TiTa2NbC4 in P4mm by BEEF-vdW (remark: doubtful: it includes the strain energy of another functional's geometry) -> ΔH<sub>f</sub> -0.72 eV per atom
Mg<sub>2</sub>LaPd intermetallic in Cmcm, no. 63 by SOGGA -> ΔH<sub>f</sub> -0.48 eV per atom